With hybrid DFT (HSE06), we obtain for Ac2Lu2TeS5 [#38] a formation energy from the elements of -2.2 eV atom⁻¹.
With DFT (PBEsol), we obtain for zinc selenide [#87] a formation energy from the elements of -0.5 eV atom⁻¹. When ZnSe (F-43m) is measured, the formation enthalpy is -163 kJ/mol (298 K).